{"compound": "clean Ti(0001)", "system": "reaction N2H4 → NHNH2* + H* (dissociative adsorption), 1.19 nm² cell", "method": "r2SCAN+rVV10", "remark": "r2SCAN+rVV10's magnetism here may be an artefact", "d(H–N) at the TS (bond cleaved) [Å]": 1.22, "ν_i(TS), lower bound [1/cm]": 901}
{"compound": "OH- and H-covered GaAs(110), each outermost Ga bearing one OH and each outermost As one H", "system": "reaction O-H* + Ti(NMe2)4 → O-Ti(NMe2)3* + HNMe2 (first ligand exchange), 1.35 nm² cell", "method": "r2SCAN+rVV10", "transition-state interatomic distance of the H–N bond made in the reaction [Å]": 1.47, "transition-state interatomic distance of the Ti–O bond made in the reaction [Å]": 2.27, "d(O–H) at the TS (bond cleaved) [Å]": 1.08, "d(Ti–N) at the TS (bond cleaved) [Å]": 2.09, "ν_i(TS), lower bound [1/cm]": 168}
{"compound": "H-saturated Si(100)-2×1 (two H per dimer, one on each Si)", "system": "reaction Si-H* + Ga(NMe2)3 → Si-Ga(NMe2)2* + HNMe2 (ligand exchange on a hydrogen-ended surface), 1.18 nm² cell", "method": "r2SCAN+rVV10", "TS bond length of the new H-N bond [Å]": 1.28, "TS bond length of the new Ga-Si bond [Å]": 3.80, "TS bond length of the scissile Si-H bond [Å]": 1.86, "TS bond length of the scissile Ga-N bond [Å]": 1.91, "lower bound on the magnitude of the unstable-mode frequency at the transition state [1/cm]": 835}
{"compound": "clean Ag(111)", "system": "reaction NH3 → NH2* + H* (dissociative adsorption), 1.15 nm² cell", "method": "r2SCAN+rVV10", "d(H–N) at the TS (bond cleaved) [Å]": 1.78, "ν_i(TS), lower bound [1/cm]": 1119}